| Formula | System | Theory | Remark | Binding energy (positive if bound) relative to interstitial H 5.1 Å into the GaN (Fermi level at the VBM of GaN) [eV] | Binding energy (positive if bound) relative to interstitial H 5.1 Å into the GaN (Fermi level at mid-gap of GaN) [eV] |
|---|---|---|---|---|---|
| a Ga vacancy with added H near the interface of Al2O3 on GaN(0001) | 0.8 Å into the GaN from interface 1, the Ga face, (0001), of GaN against Al2O3 | HSE06 | one site in one model; the defect moves or rebonds away from this site; includes a wider rearrangement of the stack; not checked against measurements | 1.44 | 3.30 |